With HSE, we obtain for CrInTe₄ (space group P2/m) a magnetic moment of 0.00 μB/atom.

Calculations on HfSnPtS₆ (space group P-31c) with r²SCAN+rVV10 yield a directional harmonic mean hole mass ⟨1/mh*⟩⁻¹ of 1.325 m0 and a total-energy difference E − E(ordered P312) of -0.511 meV/atom.

With PBEsol+D3, we obtain for Ga₄AlInN₆ (space group Cmmm) (-1.6% [001] uniaxial strain) (remark: doubtful: the gap is so narrow that the bands may be crossed or inverted) a theoretical minimum vertical band gap of 1.257 eV.

Calculations on Pb6S5Se (space group C2/m) (+0.8% uniaxial strain along [100]) with HSE yield a theoretical electronic band gap of 0.81 eV.